{"compound": "amorphous In-Zn oxide (In:Zn = 1:2)", "system": "Zn atom (bonded to 3 O; to 4 O without the defect; 3.34 Å from the defect) at an O vacancy (charge +2; the missing O was bonded to 4 Zn; nearest metals Zn at 2.0 Å, Zn at 2.4 Å, Zn at 2.8 Å, Zn at 2.8 Å and Zn at 3.1 Å)", "method": "LAK on r²SCAN geometries", "remark": "such values missed their lab check; a learned potential made the glass; includes a lasting rearrangement of the glass", "nuclear quadrupole coupling constant C_Q of ⁶⁷Zn [MHz]": 55.6}
{"compound": "pristine amorphous Al₂O₃ surface", "system": "one impact of a neutral 15 eV Ar atom, 0° off-normal, 0 K slab, initial line of flight 0.79 Å from O (z = 0.6 Å) and 0.88 Å from Al (z = 1.2 Å), depth z positive into the slab from the outermost host atom", "method": "r²SCAN molecular dynamics", "remark": "one trajectory, not a mean; a learned potential made the glass", "depth coordinate of the projectile at time 1.3 fs [Å]": -2.64, "depth coordinate of the projectile at time 8.9 fs [Å]": -1.99, "depth coordinate of the projectile at time 16.7 fs [Å]": -1.34, "depth coordinate of the projectile at time 25.4 fs [Å]": -0.71, "depth coordinate of the projectile at time 34.2 fs [Å]": -0.31, "depth coordinate of the projectile at time 46.5 fs [Å]": -0.20}
{"compound": "β-Ga₂O₃", "system": "defect pair of S incorporated on the O sublattice and S incorporated on the O sublattice (S_O–S_O), charge +1, spin 1/2, on the O site with 3 Ga at a mean 1.91 Å and the O site with 3 Ga at a mean 1.91 Å, about Ci symmetry, nucleus: S with 3 Ga at 2.22 to 2.36 Å and 1 S at 2.44 Å, part of the defect and with the most spin, mean of 2 alike", "method": "DD-PBE0 on HSE06 geometries", "remark": "this charge is never the stable one", "³³S nuclear quadrupole coupling constant [MHz]": -20.0, "Voronoi atomic spin population ρ [electrons]": 0.370}
{"compound": "reaction SiH₂I₂* → SiH₂I* + I* on Si-terminated NbSi₂(101̄2) precovered with 5.2 I per nm²", "system": "in-plane cell area 1.53 nm²", "method": "optB88-vdW//rev-vdW-DF2", "remark": "the same calculation in rev-vdW-DF2 missed its lab check on clean surfaces' barriers; the surface itself rearranges; a lower path, on which other bonds change too, may exist", "energy barrier for the surface reaction from the adsorbed initial state [eV]": 1.19}
{"compound": "O vacancy with 2 N in place of 2 O beside it near the interface of orthorhombic Hf0.5Zr0.5O2(100) on amorphous SiO2", "system": "depth into orthorhombic Hf₀.₅Zr₀.₅O₂ from interface 1: 0.7 Å", "method": "HISS", "remark": "one site in one model; a metastable level in HSE06; involves a charge at which two N have bonded as N2 or its anion; the defect moves or rebonds away from this site; includes a wider rearrangement of the stack; the same calculation in HSE06 missed its lab check", "(+5/+4) charge transition level above the VBM of orthorhombic Hf₀.₅Zr₀.₅O₂ [eV]": 1.82, "(+3/+2) charge transition level above the VBM of orthorhombic Hf₀.₅Zr₀.₅O₂ [eV]": 4.21, "(+2/+1) charge transition level above the VBM of orthorhombic Hf₀.₅Zr₀.₅O₂ [eV]": 4.74}
{"compound": "reaction Al(CH3CH(CH2)CH3)2(N(CH3)2)* → Al(CH3CH(CH2)CH3)(N(CH3)2)* + CH3CH(CH2)CH3* on Al-terminated D023-ZrAl3(110)", "method": "optB88-vdW//rev-vdW-DF2", "remark": "this method puts whole depositions too far uphill", "ΔE of reaction with adsorbates at infinite separation [eV]": -0.35}
{"compound": "amorphous indium zinc oxide with an atomic In:Zn ratio of 1:5", "system": "In atom (bonded to 5 O and 1 H; to 6 O without the defect; 2.38 Å from the defect) at an O vacancy holding two H (charge +2; as one H on metal and a hydroxyl; the missing O was bonded to 2 In and 2 Zn; nearest metals Zn at 1.8 Å, In at 2.4 Å, In at 2.4 Å, Zn at 2.8 Å and Zn at 3.6 Å)", "method": "DFT-r2SCAN", "remark": "not checked against measurements; a learned potential made the glass; without the cell's charged background, about 0.2 eV higher per unit of positive charge; with the core hole its sign may differ", "initial-state In 1s core-level binding energy shift relative to the In average in the defect-free film [eV]": 0.87, "In 1s binding energy shift in the initial-state approximation, relative to the same atom without the defect [eV]": 0.64}
{"compound": "reaction Al(acac)Cl2* → Al(acac)Cl* + Cl* on Al-terminated Ni2Al3(10-11)", "system": "acac: acetylacetonate", "method": "r²SCAN+rVV10//rev-vdW-DF2", "remark": "the same calculation in rev-vdW-DF2 missed its lab check", "energy barrier for the surface reaction from the adsorbed initial state [eV]": 0.15, "transition-state energy relative to the gas-phase reactant [eV]": -2.91}